crystal; symmetry; functional; incompressibility [GPa]
La5ZnPb3; P63/mcm, No. 193; SevenNet-0 (machine-learned potential); 43
Fr3RbCu3Ag; Fmmm, No. 69; DFT-PBEsol; 11